{"formula": "WMoS4", "case": "sheet, +1.5% biaxial strain in its plane", "xc": "HSEsol", "computed electronic band gap [eV]": 2.15}